Simulation summary

C on N's site with added H near the interface of Al2O3 on GaN(0001), 4.1 Å into the GaN from interface 1, the Ga face, (0001), of GaN against Al2O3
functional: r²SCAN
remark: one site in one model; not checked against measurements
hydrogen binding energy relative to the interstitial 5.1 Å inside GaN, with the Fermi level at the valence band maximum of GaN (positive if bound): 0.68 eV
H trapping energy relative to the H interstitial 5.1 Å into GaN (positive = bound), EF at the gap center of GaN: 1.06 eV
binding energy of H (positive for bound) referenced to the H interstitial 5.1 Å deep in GaN, EF at the conduction-band minimum of GaN: 0.83 eV